DFT results

formula & symmetry & case & measured & theory & remark & specific surface energy [J m-2] \\
\hline
scheelite-type AgO4I(001) & - & 11.7 Å film & - & SevenNet-0 (machine-learned potential) & - & 0.09 \\
B2 MgY(110) & - & 8.1 Å film & - & PBEsol & doubtful: it includes the strain energy of another functional's geometry & 1.03 \\
IrPtAl2(110) & No. 123 & 8.2 Å film & - & PBE & - & 1.82 \\
CuSi2P3(11-20) & No. 156 & 5.6 Å film & - & PET-OMat-S (machine-learned potential) & - & 0.47 \\
ordered AlP0.5As0.5(11-20) & No. 160 & 7.9 Å film & - & PBE & doubtful: it includes the strain energy of another functional's geometry & 0.80 \\
face-centered cubic platinum(111) & - & 6.9 Å film & Pt (Fm-3m): mean surface energy 2.28 J/m² (polycrystal) & PBE & - & 1.54 \\
Ag (silver) & No. 166 & (11-20) facet, 5.7 Å film & Ag (Fm-3m): mean surface energy 1.12 J/m² (at the melting point) & r2SCAN & - & 1.07 \\
face-centered cubic palladium(110) & - & 12.3 Å film & Pd (fcc, Fm-3m): mean surface energy 2.1 J/m² & EAM (force field) & - & 1.48 \\
Ag3SnP7(010) & No. 11 & 16.5 Å film & - & r2SCAN+D3(BJ) & doubtful: it includes the strain energy of another functional's geometry & 1.15 \\
Cs2S3 & Cmc21 & (100) surface, 15.7 Å film & - & PBE & - & 0.15 \\
TaNiAl2 & I-4m2 & (100) surface, 5.7 Å film & - & PET-OMat-S (machine-learned potential) & - & 1.85 \\
Sc3AlN4 & R-3m & (11-20) surface, 4.7 Å film & - & PET-MAD-S 1.6 (machine-learned potential) & - & 3.25 \\
LiAg2Ge(110) & No. 225 & 4.5 Å film & - & LDA & doubtful: it includes the strain energy of another functional's geometry & 0.83 \\
ordered In0.2Ga0.8Sb(11-20) & No. 160 & 4.5 Å film & - & PBE & - & 0.32 \\
Co2AlSi2 & P-3m1 & (10-10) surface, 10.2 Å film & - & PBE & - & 2.19 \\
WC-type niobium nitride(11-20) & No. 187 & 7.3 Å film & - & PBEsol & - & 3.21 \\